Simulation summary

According to CCSD(T)//ωB97X-D3(BJ), the electron-induced cleavage of a free NbO(OH)2 molecule into neutral NbO(OH), the OH⁺ fragment ion and 2 outgoing electrons (remark: not checked against measurements; some of this molecule's thresholds have a large triples correction) has a thermochemical threshold E_th(0 K) of 18.35 eV.
According to r²SCAN-D4//ωB97X-D3(BJ), the O⁻ + ReOBr⁺ ion-pair channel of gas-phase ReO2Br under electron impact (remark: not checked against measurements) has a thermochemical threshold E_th(0 K) of 14.20 eV.
At the r²SCAN-D4//ωB97X-D3(BJ) level, the gas-phase dissociative ionization e⁻ + Ir(hfac)(cod) → Ir(cod) + hfac⁺ (rearranged) + 2 e⁻ (cod: 1,5-cyclooctadiene, hfac: hexafluoroacetylacetonato) (remark: not checked against measurements) shows a thermochemical threshold E_th(0 K) of 15.56 eV.
At the PBE0-D3(BJ)//ωB97X-D3(BJ) level, the gas-phase dissociative ionization e⁻ + SiMeCl2 → SiCl2⁺ + CH3 + 2 e⁻ (remark: not checked against measurements) shows a thermochemical threshold E_th(0 K) of 11.62 eV.
At the ωB97M-V//ωB97X-D3(BJ) level, the gas-phase dipolar dissociation e⁻ + Fe(CO)3(NH3) → Fe(CO)3⁻ + NH3⁺ + e⁻ (remark: not checked against measurements; a ground state's spin is unsure) shows a thermochemical threshold E_th(0 K) of 9.97 eV.
According to ωB97M-V//ωB97X-D3(BJ), the gas-phase dissociative ionization e⁻ + Co(OMe) → Co⁺ + OCH3 + 2 e⁻ (remark: not checked against measurements; a ground state's spin is unsure; spin-contaminated) has a thermochemical threshold E_th(0 K) of 10.34 eV.
According to B2GP-PLYP-D3(BJ)//ωB97X-D3(BJ), the gas-phase ion-pair formation e⁻ + CoCl2(NMe3) → CoCl2⁻ + NMe3⁺ + e⁻ (remark: not checked against measurements; spin-contaminated) has a thermochemical threshold E_th(0 K) of 6.38 eV.
According to PBE0-D3(BJ)//ωB97X-D3(BJ), the gas-phase dissociative electron attachment e⁻ + In(NH2) → In⁻ + NH2 (remark: not checked against measurements; an atom's spin-orbit lowering may be too small) has a thermochemical threshold E_th(0 K) of 2.57 eV.
At the PBE0-D3(BJ)//ωB97X-D3(BJ) level, the gas-phase dissociative electron attachment e⁻ + TaCl2(OMe) → TaCl2 + OCH3⁻ (remark: not checked against measurements; a ground state's spin is unsure) shows a thermochemical threshold E_th(0 K) of 3.45 eV.
According to r²SCAN-D4//ωB97X-D3(BJ), the I⁻ + CBrI⁺ ion-pair channel of gas-phase CBrI2 under electron impact (remark: not checked against measurements) has a thermochemical threshold E_th(0 K) of 7.15 eV.
At the PBE0-D3(BJ)//ωB97X-D3(BJ) level, the gas-phase ion-pair formation e⁻ + Hf(CH2tBu)Cl3 → HfCl3⁻ + CH2tBu⁺ (rearranged) + e⁻ (remark: not checked against measurements) shows a thermochemical threshold E_th(0 K) of 8.41 eV.
According to ωB97M-V//ωB97X-D3(BJ), the gas-phase dissociative electron attachment e⁻ + Co(OMe)2 → Co(OMe)⁻ + OCH3 (remark: not checked against measurements) has a thermochemical threshold E_th(0 K) of 2.63 eV.
According to PBE0-D3(BJ)//ωB97X-D3(BJ), the gas-phase DEA channel CF3CH2OH + e⁻ → CF3 + CH2OH⁻ (parent molecule: 2,2,2-trifluoroethanol) (remark: not checked against measurements) has a thermochemical threshold E_th(0 K) of 4.29 eV.
At the B2GP-PLYP-D3(BJ)//ωB97X-D3(BJ) level, the gas-phase dissociative electron attachment e⁻ + TiCl(OEt) → TiCl + OEt⁻ (remark: not checked against measurements) shows a thermochemical threshold E_th(0 K) of 3.34 eV.
At the r²SCAN-D4//ωB97X-D3(BJ) level, the gas-phase ion-pair formation e⁻ + GeMeBr3 → GeBr3⁻ + CH3⁺ + e⁻ (remark: not checked against measurements) shows a thermochemical threshold E_th(0 K) of 9.31 eV.
According to PBE0-D3(BJ)//ωB97X-D3(BJ), the electron-induced cleavage of a free CHF2OCH3 molecule into neutral CHF2O, the CH3⁺ fragment ion and 2 outgoing electrons (parent molecule: difluoromethyl methyl ether) has a thermochemical threshold E_th(0 K) of 13.73 eV.
According to CCSD(T)//ωB97X-D3(BJ), the gas-phase electron-impact dissociative ionization YCl3(CO) + e⁻ → Cl⁺ + YCl2(CO) + 2e⁻ (remark: not checked against measurements) has a thermochemical threshold E_th(0 K) of 18.14 eV.
According to ωB97M-V//ωB97X-D3(BJ), the gas-phase dissociative ionization e⁻ + Si(OH)(OtBu)3 → Si(OtBu)3 + OH⁺ + 2 e⁻ (remark: not checked against measurements) has a thermochemical threshold E_th(0 K) of 18.97 eV.
According to CCSD(T)//ωB97X-D3(BJ), dissociative electron attachment to gas-phase CoI producing Co⁻ and I (remark: not checked against measurements; includes a large, rough spin-orbit shift) has a thermochemical threshold E_th(0 K) of 1.78 eV.
According to ωB97M-V//ωB97X-D3(BJ), the gas-phase dissociative ionization e⁻ + B(SiCl3)Cl2 → BCl2⁺ + SiCl3 + 2 e⁻ (remark: not checked against measurements) has a thermochemical threshold E_th(0 K) of 11.02 eV.
According to r²SCAN-D4//ωB97X-D3(BJ), the dissociation of an isolated HfCl3(NH2) molecule into HfCl2(NH2) and Cl⁻ upon capture of a free electron (remark: not checked against measurements) has a thermochemical threshold E_th(0 K) of 1.70 eV.
At the r²SCAN-D4//ωB97X-D3(BJ) level, the gas-phase dissociative electron attachment e⁻ + GeMe3(OMe) → GeMe3⁻ + OCH3 (remark: not checked against measurements) shows a thermochemical threshold E_th(0 K) of 2.62 eV.
According to ωB97M-V//ωB97X-D3(BJ), the dissociation of an isolated CHF3 molecule into CHF2 and F⁻ upon capture of a free electron (remark: not checked against measurements) has a thermochemical threshold E_th(0 K) of 2.11 eV.
At the B2GP-PLYP-D3(BJ)//ωB97X-D3(BJ) level, the gas-phase electron-impact dissociative ionization GaOF + e⁻ → O⁺ + GaF + 2e⁻ (remark: not checked against measurements) shows a thermochemical threshold E_th(0 K) of 16.54 eV.
At the B2GP-PLYP-D3(BJ)//ωB97X-D3(BJ) level, the gas-phase ion-pair formation e⁻ + AsCl2(NEt2) → AsCl2⁻ + NEt2⁺ (rearranged) + e⁻ (remark: not checked against measurements; a ground state's spin is unsure) shows a thermochemical threshold E_th(0 K) of 5.95 eV.
According to B2GP-PLYP-D3(BJ)//ωB97X-D3(BJ), the gas-phase ion-pair formation e⁻ + 4-CF3C6H4NH2 → C7H5F3N⁺ (SMILES [NH]c1ccc(C(F)(F)F)cc1) + H⁻ + e⁻ (parent molecule: 4-(trifluoromethyl)aniline) (remark: not checked against measurements) has a thermochemical threshold E_th(0 K) of 11.82 eV.
According to ωB97M-V//ωB97X-D3(BJ), the gas-phase dissociative electron attachment e⁻ + InMe2(NH2) → InMe2⁻ + NH2 (remark: not checked against measurements) has a thermochemical threshold E_th(0 K) of 2.07 eV.
According to r²SCAN-D4//ωB97X-D3(BJ), the Br⁻ + Mg(OH)⁺ ion-pair channel of gas-phase MgBr(OH) under electron impact (remark: not checked against measurements) has a thermochemical threshold E_th(0 K) of 8.30 eV.
According to r²SCAN-D4//ωB97X-D3(BJ), the reaction PH2(CF3)(g) + e⁻ → PH2⁻(g) + CF3(g) (remark: not checked against measurements) has a thermochemical threshold E_th(0 K) of 1.69 eV.
According to B2GP-PLYP-D3(BJ)//ωB97X-D3(BJ), the gas-phase dissociative ionization e⁻ + Ru(allyl)I(CO) → RuI(CO) + allyl⁺ + 2 e⁻ (remark: not checked against measurements; a ground state's spin is unsure) has a thermochemical threshold E_th(0 K) of 11.73 eV.
According to PBE0-D3(BJ)//ωB97X-D3(BJ), the dissociation of an isolated BCl2(NH3) molecule into BCl(NH3) and Cl⁻ upon capture of a free electron (remark: not checked against measurements) has a thermochemical threshold E_th(0 K) of 1.04 eV.
According to CCSD(T)//ωB97X-D3(BJ), the gas-phase ion-pair formation e⁻ + InMe2(vinyl) → InMe2⁺ + C2H3⁻ + e⁻ (remark: not checked against measurements) has a thermochemical threshold E_th(0 K) of 8.29 eV.